Simulation summary

Crystal  Space group  Theory  Result
TiRuOsGe  F-43m, cubic  r2SCAN meta-GGA  electrons per atom (filled shells, Ge 4s) 1.3; band centre from the valence band top (filled shells, Ge 4s) -10.88 eV; electrons per atom (filled shells, Ge 4p) 2.8; band centre from the valence band top (filled shells, Ge 4p) -5.50 eV
Rb3PrEr2S6  C2/m, monoclinic  r2SCAN+rVV10  electrons per atom (filled shells, Rb 4p) 6.0; band centre from the valence band top (filled shells, Rb 4p) -10.11 eV; electrons per atom (filled shells, Pr 5d) 1.8; electrons per atom (filled shells, Er 5d) 1.8; electrons per atom (filled shells, S 3p) 4.9; band centre from the valence band top (filled shells, S 3p) -1.37 eV